Calculated properties

[r²SCAN+U] InV(PO4)2 in C2/m, no. 12: bulk over shear modulus = 1.73, longitudinal sound speed = 6.73 km/s, transverse sound speed = 3.84 km/s, mean sound speed = 4.27 km/s, Debye temperature = 564 K, minimum lattice thermal conductivity = 1.6 W/(m K)
[r²SCAN shifted to the HSE06 gap] ZnSbF5 in C2/c, no. 15: refractive index at 589 nm (along b) = 1.60, refractive index at 589 nm (at 23° from a) = 1.64, refractive index at 589 nm (at 43° from c) = 1.67
[r2SCAN meta-GGA] ThZrF8 in P21/c, no. 14: nearest neighbours (Zr–F) = 2.02 Å, nearest neighbours (Th–F) = 2.28 Å
[r²SCAN+rVV10] K2TlBiI6 in R3, no. 146: field gradient Vzz (Tl) = 2.62 ×10²¹ V/m², field gradient's asymmetry (Tl) = 0.00, field gradient Vzz (Bi) = 0.178 ×10²¹ V/m², field gradient's asymmetry (Bi) = 0.00, quadrupole coupling size (Bi) = 1.81 MHz, highest NQR line (Bi) = 0.302 MHz
[r²SCAN+rVV10] SnSb2Te3 in P-3m1: shear modulus = 8.5 GPa, Young's modulus = 23.6 GPa, Poisson ratio = 0.39, density = 6.47 g/cm³, hydrostatic bulk modulus = 33.0 GPa, universal anisotropy index = 2.1
[r²SCAN+U+rVV10 shifted to the HSE06 gap] Pb3VBr8 in R-3m: refractive index at long wavelengths = 2.12, electronic permittivity = 4.51, refractive index at 589 nm = 2.21, birefringence at long wavelengths = 0.095, birefringence at 589 nm = 0.108, Abbe number = 17
[r2SCAN meta-GGA] PdPt6Sb in P4/mmm, no. 123: electrons per atom (filled shells, Sb 5p) = 3.0, band centre from the Fermi level (filled shells, Sb 5p) = -5.87 eV
[r2SCAN meta-GGA] Cs3MgF5 in I4/mcm, no. 140: electron mass (in the ab plane) = 0.51 m_e, electron mass (along c) = 0.45 m_e